DFT results

Calculations on orthorhombic Hg$_{3}$Zn$_{2}$SeTe$_{4}$ (Imm2) with TM yield a theoretical gap between filled and empty levels of 0.000 eV. With HISS, we obtain for the (110) surface of CoCr2Se4 (C2/m) (6.8 Å film) a net magnetic moment of 1.00 μB/atom. Calculations on a Si$_\text{Cu}$ center in stannite-type copper zinc germanium sulfide (1 in 10) with HSE06 (remark: doubtful: it includes the strain energy of another functional's geometry) yield a substitution energy of 4.00 eV. With HSE06+BSE, we obtain for BaMg2P2O8 (P-3) a binding energy of the lowest direct exciton of 1.179 eV and a refractive index at 589 nm with excitons of 1.627. With r²SCAN+rVV10, we obtain for Al1 Ga3 Mn3 O12 Y1 (R3̄, No. 148) (remark: not the ground state) a volume of 9.7 Å³/atom. Calculations on the (11$\bar{2}$0) surface plane of trigonal In$_{2}$Al$_{2}$P$_{3}$As (P3m1) (10.1 Å film) with r²SCAN+D3(BJ)-ATM yield an electron affinity of 3.74 eV. Calculations on the (11-20) surface of ZrTiAs2 (P63mc) (5.5 Å film) with PBEsol yield a work function of 4.14 eV. Calculations on the (110) surface of RhPtNiGa (F-43m) (4.2 Å film) with r²SCAN yield a density of states within about 0.2 eV of the Fermi level of 0.925 states/eV per atom, a spin polarisation near the Fermi level of -64.95 % and a largest spin moment on one atom of 1.104 μB. With HSE06, we obtain for tetragonal YRhAl$_{5}$ (P4/mmm) a density of states within about 0.4 eV of the Fermi level of 0.229 states/eV per atom, a shear modulus (Hill average) of 70.62 GPa, a Young's modulus (Hill average) of 172.0 GPa, an elastic constant C11 of 201.9 GPa, an elastic constant C12 of 45.05 GPa and an elastic constant C13 of 52.71 GPa. With HSE06, we obtain for the (001) surface plane of monoclinic RuAsSe (P2$_{1}$/c) (14.1 Å film) (remark: doubtful) a work function of 4.96 eV. With LDA, we obtain for a Zn$_\text{Al}$ center (site 3 of 3) in rhombohedral Cu$_{4}$Al$_{3}$ (R3m) (8.33% Zn) a density of states within about 0.4 eV of the Fermi level of 0.290 states/eV per atom. Calculations on the (100) surface plane of tetragonal Sc$_{2}$ZnAl$_{2}$ (P4/mbm) (6.5 Å film) with PBEsol yield a work function of 3.50 eV. With PBEsol, we obtain for a V$_\text{Al}^{0}$ center (site 3 of 3) in tetragonal MgLa$_{2}$Zn$_{3}$Al$_{4}$ (P$\bar{4}$m2) (30-atom cell, from the pure elements) a formation energy of 0.94 eV. With r²SCAN, we obtain for monoclinic GaAlB$_{2}$P$_{4}$ (Cm) a lattice constant a of 11.61 Å, a lattice constant b of 3.498 Å and a lattice constant c of 6.250 Å. Calculations on a N$_\text{i}^{0}$ center in tetragonal Ca$_{4}$Pd$_{2}$N (I4/mmm) (35-atom cell) with LDA yield a density of states within about 0.4 eV of the Fermi level of 0.346 states/eV per atom. Calculations on an Ir$_\text{Zr}^{0}$ center in tetragonal Zr$_{4}$MoIr$_{3}$ (I4/mmm) (32-atom cell) with vdW-DF2 yield a density of states within about 0.4 eV of the Fermi level of 0.613 states/eV per atom.